Computed values

We ran CCSD(T)//ωB97X-D3(BJ) on the gas-phase dissociative ionization e⁻ + Si(NMe2)(OEt) → Si(OEt)⁺ + NMe2 + 2 e⁻ (remark: not checked against measurements) and found that its reaction threshold energy from thermochemistry at 0 K is 10.10 eV.
When the gas-phase dissociative electron attachment e⁻ + CF3OCH3 → CF3OCH2⁻ (rearranged) + H (parent molecule: methyl trifluoromethyl ether) is calculated with r2SCAN-D4//ωB97X-D3(BJ) (remark: not checked against measurements), the reaction threshold energy from thermochemistry at 0 K is 1.99 eV.
When dissociative electron capture by gaseous HfCl3 to give HfCl2⁻ and atomic chlorine is calculated with B2GP-PLYP-D3(BJ)//ωB97X-D3(BJ) (remark: not checked against measurements), the reaction threshold energy from thermochemistry at 0 K is 3.86 eV.
When the gas-phase DEA reaction InCl3(PH3) + e⁻ → InCl2(PH3) + Cl⁻ is calculated with B2GP-PLYP-D3(BJ)//ωB97X-D3(BJ) (remark: not checked against measurements), the reaction threshold energy from thermochemistry at 0 K is 0.38 eV.
When the electron-impact fragmentation of SO2F2 gas into the cation SOF2⁺ and the atomic anion O⁻ is calculated with PBE0-D3(BJ)//ωB97X-D3(BJ) (remark: not checked against measurements), the reaction threshold energy from thermochemistry at 0 K is 14.81 eV.
We ran r2SCAN-D4//ωB97X-D3(BJ) on the gas-phase ion-pair formation e⁻ + SiH3(OAc) → SiH3⁺ + OAc⁻ + e⁻ (remark: not checked against measurements) and found that its reaction threshold energy from thermochemistry at 0 K is 9.83 eV.
We ran r2SCAN-D4//ωB97X-D3(BJ) on the gas-phase dissociative electron attachment e⁻ + 1-C4H8 → C2H5 + C2H3⁻ (parent molecule: 1-butene) (remark: not checked against measurements) and found that its reaction threshold energy from thermochemistry at 0 K is 3.39 eV.
When the gas-phase dissociative electron attachment e⁻ + Zn(OtBu)2 → Zn(OtBu)⁻ + OtBu is calculated with ωB97M-V//ωB97X-D3(BJ) (remark: not checked against measurements), the reaction threshold energy from thermochemistry at 0 K is 1.99 eV.